Calculated properties

- the gas-phase dissociation WHF → WF + H: B2GP-PLYP-D3(BJ)//ωB97X-D3(BJ) (remark: not checked against measurements) BDE(0 K) 3.07 eV
- gas-phase ion-pair formation e⁻ + SbH2Me → SbH2⁻ + CH3⁺ + e⁻: PBE0-D3(BJ)//ωB97X-D3(BJ) (remark: not checked against measurements) thermodynamic threshold energy at 0 K 11.05 eV
- a-GaZnO (Ga:Zn = 1:5), 60 Zn atoms, quenched sample no. 1, free of defects: r2SCAN meta-GGA (remark: not checked against measurements; a learned potential made the glass) σ of the initial-state Zn 1s CLS over atoms 0.31 eV, most negative deviation of the initial-state zinc 1s binding energy from its mean -0.60 eV, ΔBE_max(Zn 1s) (initial-state approximation, referenced to the site average) 1.02 eV
- the Σ7 (111) twist grain boundary in fcc Au: r2SCAN meta-GGA (remark: not checked against measurements) work of decohesion to relaxed, pristine free surfaces 1.60 J m-2, energy per unit area to cleave the defect-free crystal along the boundary planes 1.76 J m-2
- amorphous InGaZnO4 (cooled at 3 K/ps), O atom (bonded to 1 In, 1 Ga and 1 Zn; 3.17 Å from the defect) at an O vacancy holding one H (charge +1; as H on metal; the missing O was bonded to 2 In, 1 Ga and 1 Zn; nearest metals In at 2.1 Å, Zn at 2.2 Å, Ga at 2.2 Å, In at 2.8 Å and Ga at 3.3 Å): LAK on r2SCAN geometries (remark: such values missed their lab check; a learned potential made the glass; includes a lasting rearrangement of the glass) C_Q(¹⁷O) 4.57 MHz
- butanal adsorbed on bare W(110), associative (non-dissociative) adsorption at 0.88 nm⁻²: r2SCAN+rVV10 (remark: this method missed its lab check) E_slab+ads − E_slab − E_ads,free -2.76 eV
- AlH(CH₃)Cl(ads) → AlHCl(ads) + CH₃(ads) on Al-terminated theta-CuAl₂(001): r2SCAN+rVV10//rev-vdW-DF2 (remark: this method puts whole depositions too far uphill) reaction energy E_rxn, non-interacting separate adsorbates 0.38 eV
- a-SiO₂ with an OH site density of 4.1 sites/nm², hexafluoroacetylacetone (enol) adsorbed, at a gas pressure of 10 Pa, in a 1.45 nm² simulation cell: transition-state theory on optB88-vdW//r2SCAN+rVV10 (remark: not checked against measurements; one patch of a glass that a learned potential made; the slab has a lower form) lg θeq for molecular adsorption at 250 °C, with no reactions considered -4.8
- 3C-carborundum, Se_{C}, charge state +1, 1 unpaired electron, free-carrier scattering neglected, defect concentration 1 × 10²⁰ cm⁻³: HSE06 (partly with r2SCAN force constants) + T-matrix and Boltzmann transport (remark: the same calculation in r2SCAN missed its lab check on dopants that give free carriers; the defect's scattering is probably a little low; leaves out scattering by the defect's spin or reorientation; may not be converged in the phonon mesh) lattice contribution to the thermal conductivity at 200 K 306 W/(m·K), lattice contribution to the thermal conductivity at 400 K 176 W/(m·K), lattice contribution to the thermal conductivity at 600 K 127 W/(m·K)
- Si0.5Ge0.5(100)-(2×1), with one Cl on each dimer atom, etch step (*Si)2(*SiCl)GeCl → the surface without it + GeCl2(g) (GeCl2 leaving, with its neighbour's Cl), at a site where one Ge atom starts bonded to Cl at 2.16, Si at 2.40, Si at 2.41, Si at 2.46 Å, 1.22 nm² cell: HSE06-D3(BJ)//r2SCAN+rVV10 (remark: not checked against measurements; one random arrangement of the alloy) energy change of the step to separated products, at the best site found 5.26 eV
- solid Ga(C6H14NS)2Cl (C6H14NS has SMILES CN(C)CC(C)(C)[S-]), molecular crystal, space group P212121, 4 formula units per primitive cell, hypothetical packing copied from the In analogue: r2SCAN+rVV10//rev-vdW-DF2 (remark: the same calculation in rev-vdW-DF2 missed its lab check on differences between like compounds) magnitude of the static lattice energy (vibrations neglected) 130.2 kJ/mol, sublimation enthalpy at 298 K from the static energy with a −2RT correction 125.3 kJ/mol
- sapphire (aluminum(III) oxide), C_{Al}, neutral, off-center C, 1 unpaired electron, defect concentration 1×10²⁰ cm⁻³: HSE06 (partly with r2SCAN force constants) + T-matrix and Boltzmann transport (remark: the same calculation in r2SCAN missed its lab check; leaves out scattering by the defect's spin or reorientation) average phonon-defect scattering rate at 2 THz due to force-constant changes only 0.56 ns⁻¹, average phonon-defect scattering rate at 3 THz due to force-constant changes only 3.0 ns⁻¹, average phonon-defect scattering rate at 4 THz due to force-constant changes only 11 ns⁻¹, average phonon-defect scattering rate at 6 THz due to force-constant changes only 110 ns⁻¹, average phonon-defect scattering rate at 8 THz due to force-constant changes only 150 ns⁻¹, average phonon-defect scattering rate at 12 THz due to force-constant changes only 180 ns⁻¹
- amorphous SiOCN with 11% H (modelled as Si40O40N18C10H14), reaction Si-C + H2 → Si-H + H-C of one molecule with one Si-C bond, at one 1.83 Å bond picked as typical, with the attacked Si bonded to 1 O, 1 N and 2 C, and the leaving C to 4 Si at angles of 105°, 107° and 117° to the bond: rev-vdW-DF2 on r2SCAN+rVV10 geometries (remark: the same calculation in r2SCAN+rVV10 missed its lab check on reaction energies; the glass is a bond-switching model) reaction energy relative to the gas-phase molecule and the pristine glass (negative = exothermic) 0.70 eV
- amorphous Al₂O₃ on an amorphous InGa₃Zn₂O₈ substrate, O atom (bonded to 1 H at 0.99 Å, 1 Ga at 1.96 Å and 1 Zn at 2.21 Å; bonded to the added H; 4.0 Å into the amorphous InGa3Zn2O8 from the interface) at W on Ga's site with added H (charge +3; spin moment 1 μB; 2.7 Å into the amorphous InGa3Zn2O8 from the interface) in a stack: HSE06 hybrid DFT (remark: one small model of the interface; includes a wider rearrangement of the stack; a lower structure may be missing) ground-state intrinsic atomic orbital (IAO) charge on the oxygen atom -0.85 e
- inward migration of N at the IrSi(011) surface with Si termination, axes b < a < c, 1.3 N atoms/nm², from its most stable site on the surface to that up to 2.15 Å deep: r2SCAN+rVV10 on rescaled rev-vdW-DF2 geometries (remark: not checked against measurements; a whole plane shifted sideways, so it may depend on the slab's size) energy barrier for the entire pathway, neglecting zero-point vibrational energy 2.09 eV
- monoclinic ZrO₂(1̄11) with 4.5 bridging OH nm⁻², etch step *Zr + *OH + HF(g) → *Zr-F + H2O(g) (HF turning OH into H2O), lateral cell area of 1.33 nm²: HSE06-D3(BJ)//r2SCAN+rVV10 (remark: not checked against measurements) adsorption energy before reaction (negative if bound) -0.85 eV, reaction energy from the separated reactants to the separated products -0.53 eV, energy of the adsorbed products relative to the separated reactants, before desorption -1.74 eV, product desorption energy 1.21 eV
- Al(CH₃CH(CH₂)CH₃)2I(ads) on aluminum-terminated γ-TiAl(110): rev-vdW-DF2 (remark: some starts fell apart, so it may be short-lived) length of the Al–I bond in the adsorbed state 2.89 angstrom
- CN adsorbed on Al/Ni-terminated NiAl(110) precovered with 6.4 CN per nm², simulation cell of 0.94 nm² in the surface plane: optB88-vdW//rev-vdW-DF2 (remark: the same calculation in rev-vdW-DF2 missed its lab check on clean surfaces; the layer rearranges into a higher form than its reference, and a lower one may exist) reaction energy to form it from the gases CH₄, NH₃ and H₂ 2.93 eV, ΔE_ads relative to the clean surface (positive = weaker adsorption) 0.75 eV
- H₃O⁺-assisted hydrolysis of SiF₃–CH₃ (a cluster mimicking low-k organosilica) at the Si–C bond in water, 1 further explicit water, etchant at 1 mol/L, associative path: LC-ωPBE-D3(BJ)/SMD//B3LYP-D4 (remark: this method missed its lab check; with so few waters the separated reactants lie too high, so the etchant seems too reactive) Gibbs free energy of the reactant complex relative to the separated reactants at 25 °C 37.3 kJ/mol, free energy of the adduct intermediate relative to the isolated reactants at 25 °C 82.5 kJ/mol, Gibbs energy of the second transition state relative to the separated reactants (Si-O forms, Si-C breaks and H transfer, 25 °C) 202.0 kJ/mol
- reaction Ti(N(CH3)2)4(g) + 7/2 [AlH(CH3)2]2(g) → TiAl2(s) + 4 Al(N(CH3)2)(CH3)2(g) + AlH2(CH3)(g) + 5 CH4(g): CCSD(T) with measured sublimation enthalpies and rev-vdW-DF2's formation energy of the solid reaction enthalpy ΔH at T = 298 K -1.19 eV
- F in-diffusion saddle point for the mixed Ni–Si termination of NiSi(111), axes b < a < c, the most weakly bound atom of an adsorbed layer of 5.2 F atoms/nm² (4 per cell), with the others left on the surface, between its most stable site up to 2.15 Å deep and that 2.15 to 4.3 Å deep: rev-vdW-DF2 Bader charge on F -0.90 e
- binding of neutral C₆H₅NO₂ to [Ti(OH)₄(H₂O)₂] in water yielding [Ti(C₆H₄NO₂)(OH)₃(H₂O)] and 2 H₂O, ligand, in any protonation state: picolinate: ωB97M-V/SMD//B3LYP-D4 with 12 explicit outer waters plus a DLPNO-CCSD(T) correction found without them (remark: not checked against measurements, and ωB97M-V/SMD's mean absolute error on binding constants is 1.8 log units) log K value for the reaction at 25 °C 12.0
- AlN₂Ti (I4₁/amd), Ru_{Al}, ordered phase of the alloy: r2SCAN meta-GGA Bader charge on Ru 0.94 e, atomic magnetic moment of ruthenium 0.0 μ_B, relaxation volume ΔV_rel 2.7 Å3, minimum Ru-N distance 2.11 angstrom
- gas-phase dissociative ionization e⁻ + TiF4(OMe2) → TiF3(OMe2) + F⁺ + 2 e⁻: ωB97M-V//ωB97X-D3(BJ) (remark: not checked against measurements) thermodynamic threshold energy at 0 K 22.73 eV
- H-passivated Ge(100)-2×1 surface made up of H–Ge–Ge–H dimers, band of the antisymmetric deformation of CH3 bonded to N (4 modes per cell) at the reacting site after the step Ge-H* + SiMe3(NMe2) → Ge-NMe2* + SiHMe3, lateral cell size 1.3 nm²: GGA-PBEsol (remark: not checked against measurements; the product may have lower forms; rough, from few k-points) sum of the two in-plane components of the infrared intensity per cell 85 km/mol
- dissociative electron ionization of gaseous FeH₂(CO)₂ to CO, rearranged FeH₂(CO)⁺ and 2e⁻: PBE0-D3(BJ)//ωB97X-D3(BJ) (remark: not checked against measurements) thermodynamic threshold energy at 0 K 7.98 eV
- adsorbed HI + adsorbed O → adsorbed OH + adsorbed I over Ru(0001): harmonic transition-state theory on optB88-vdW//rev-vdW-DF2 (remark: the same calculation in rev-vdW-DF2 missed its lab check on barriers) log10 of the forward rate constant in s⁻¹ at 200 °C, per site at unit coverages 12.2, log10 of the forward rate constant in s⁻¹ at 300 °C, per site at unit coverages 12.2, log10 of the forward rate constant in s⁻¹ at 400 °C, per site at unit coverages 12.2, base-10 logarithm of the per-site reverse rate constant in s⁻¹ at 300 °C and unit coverages -0.5
- the gas-phase dissociative electron attachment e⁻ + ZrH3 → ZrH2 + H⁻: B2GP-PLYP-D3(BJ)//ωB97X-D3(BJ) (remark: not checked against measurements) thermodynamic threshold energy at 0 K 2.54 eV
- rutile TiO2 with 2 Mg for Ti and 4 Ta for Ti in 12 formula units, lowest arrangement found, stress-free, space group Cmmm, the ideal rutile cell's axes a ≤ b: DFT-LDA (remark: not checked against measurements) unit-cell dimension a 4.613 angstrom, cell parameter along the b axis 4.613 angstrom, cell parameter along the c axis 2.993 angstrom, formula-unit volume 31.85 Å3, maximum deviation of the cell angles from 90° 0.1 deg
- ZnO (P63mc) at a doping level of 1.2×10²¹ cm⁻³ (2.78% substitution of Zn by Lu), neutral dopants on a regular lattice, r2SCAN cell of the dopant-free crystal, SOC off: TASK on r2SCAN geometries (remark: not checked against measurements) number of delocalised electrons contributed per dopant 1
- gas-phase reaction [AlMe2(NEt2)]2 → 2 AlMe2(NEt2): a collision-limit estimate on ωB97M-V//PBE0-D3(BJ) (remark: not checked against measurements) log10 of the upper limit to the high-pressure-limit rate constant (s⁻¹) at 200 °C -3.8, log10 of the upper limit to the high-pressure-limit rate constant (s⁻¹) at 300 °C 0.5, log10 of the upper limit to the high-pressure-limit rate constant (s⁻¹) at 400 °C 3.4
- aqueous cleavage of the Ge-N bond of Ge(OH)3-NHGeH3 (a cluster model of germanium oxynitride) by F⁻, microsolvated by 3 extra waters, 1 mol/L etchant, associative route: r2SCAN-D4/SMD//B3LYP-D4 (remark: this method missed its lab check; the change with temperature is unreliable) log10 of the pseudo-first-order Eyring rate constant per bond in s⁻¹ at 80 °C and 1 mol/L etchant 6.3